Relaxed structures from a DFT study of perovskite BaZrO3 with 2 Nb for Zr and 1 Ba vacancy in 8 formula units; lowest arrangement found, stress-free

They can include metastable forms, forms that only their symmetry keeps from distorting, and reference structures, such as a clean host or a free molecule. Many lattices were held, and may come from another functional. Learned potentials proposed many of the starting structures, and made any amorphous part.

A crystal, started in the perovskite structure (Ba7Nb2Zr6O24), loosely relaxed in PBEsol with the lattice free:
{"group": "Cmm2", "cell": {"a": 11.679, "b": 11.715, "c": 8.284}, "sites": [["Ba", "2a", 0, 0, 0.9938], ["Ba", "2b", 0, 0.5, 0.4997], ["Ba", "2b", 0, 0.5, 0.995], ["Ba", "4c", 0.25, 0.25, 0.4991], ["Ba", "4c", 0.25, 0.25, 0.9961], ["Nb", "4e", 0, 0.2485, 0.2486], ["O", "4d", 0.2393, 0.5, 0.4982], ["O", "4d", 0.2479, 0.5, 0.0039], ["O", "4e", 0, 0.252, 0.0099], ["O", "4e", 0, 0.2572, 0.4906], ["O", "8f", 0.1216, 0.3722, 0.2499], ["O", "8f", 0.1236, 0.3752, 0.7527], ["O", "8f", 0.1247, 0.1333, 0.2446], ["O", "8f", 0.1292, 0.13, 0.7647], ["Zr", "4d", 0.2462, 0, 0.2516], ["Zr", "4d", 0.2472, 0, 0.7461], ["Zr", "4e", 0, 0.2474, 0.7423]]}

A crystal, started in the perovskite structure (Ba7Nb2Zr6O24), loosely relaxed in PBEsol with the lattice free:
{"group": "Cm", "cell": {"a": 11.718, "b": 11.681, "c": 8.308, "beta": 90.04}, "sites": [["Ba", "2a", 0.0007, 0, 0.4954], ["Ba", "2a", 0.0053, 0.5, 0.9948], ["Ba", "2a", 0.0067, 0.5, 0.4953], ["Ba", "4b", 0.2533, 0.2525, 0.4959], ["Ba", "4b", 0.2552, 0.2531, 0.9945], ["Nb", "2a", 0.2517, 0, 0.2312], ["Nb", "2a", 0.2531, 0, 0.7359], ["O", "2a", 0.2401, 0.5, 0.9975], ["O", "2a", 0.2496, 0.5, 0.4976], ["O", "2a", 0.2523, 0, 0.5061], ["O", "2a", 0.2557, 0, 0.0039], ["O", "4b", 0.0004, 0.2513, 0.4994], ["O", "4b", 0.123, 0.3757, 0.7465], ["O", "4b", 0.1236, 0.3753, 0.2509], ["O", "4b", 0.1338, 0.122, 0.2608], ["O", "4b", 0.1343, 0.123, 0.7448], ["O", "4b", 0.3693, 0.3668, 0.739], ["O", "4b", 0.3703, 0.3677, 0.258], ["O", "4b", 0.3704, 0.1192, 0.2534], ["O", "4b", 0.3711, 0.1193, 0.7522], ["O", "4b", 0.4969, 0.2388, 0.9994], ["Zr", "2a", 0.2547, 0.5, 0.7494], ["Zr", "2a", 0.2548, 0.5, 0.244], ["Zr", "4b", 0.0041, 0.2455, 0.2456], ["Zr", "4b", 0.0045, 0.2447, 0.7517]]}

A crystal, started in the perovskite structure (Ba7Nb2Zr6O24), relaxed in PBEsol with the lattice free:
{"group": "R-3m", "cell": {"a": 11.684, "c": 14.378}, "sites": [["Ba", "3a", 0, 0, 0], ["Ba", "9d", 0, 0.5, 0.5], ["Ba", "9e", 0, 0.5, 0], ["Nb", "6c", 0, 0, 0.2503], ["O", "18f", 0, 0.2482, 0], ["O", "18g", 0, 0.2612, 0.5], ["O", "18h", 0.0803, 0.1607, 0.1684], ["O", "18h", 0.0827, 0.1654, 0.6745], ["Zr", "18h", 0.0052, 0.5026, 0.2498]]}

A crystal, started in the perovskite structure (Ba7Nb2Zr6O24), relaxed in r2SCAN+rVV10 with the lattice free:
{"group": "R-3m", "cell": {"a": 11.72, "c": 14.418}, "sites": [["Ba", "3a", 0, 0, 0], ["Ba", "9d", 0, 0.5, 0.5], ["Ba", "9e", 0, 0.5, 0], ["Nb", "6c", 0, 0, 0.2508], ["O", "18f", 0, 0.2488, 0], ["O", "18g", 0, 0.2603, 0.5], ["O", "18h", 0.0803, 0.1606, 0.1686], ["O", "18h", 0.0825, 0.165, 0.6744], ["Zr", "18h", 0.0053, 0.5026, 0.2496]]}

A crystal, started in the perovskite structure (Ba7Nb2Zr6O24), relaxed in LDA with the lattice free:
{"group": "R-3m", "cell": {"a": 11.6, "c": 14.273}, "sites": [["Ba", "3a", 0, 0, 0], ["Ba", "9d", 0, 0.5, 0.5], ["Ba", "9e", 0, 0.5, 0], ["Nb", "6c", 0, 0, 0.2501], ["O", "18f", 0, 0.2479, 0], ["O", "18g", 0, 0.262, 0.5], ["O", "18h", 0.0804, 0.1608, 0.1683], ["O", "18h", 0.0829, 0.1658, 0.6748], ["Zr", "18h", 0.0051, 0.5026, 0.2499]]}
